Computed values

Ga<sub>2</sub>NAs (P3m1), neutral vacant As site, 36-atom host supercell
functional: DFT (PBEsol)
D(E) averaged from about 0.4 eV below to about 0.4 eV above E<sub>F</sub>: 0.139 states/eV per atom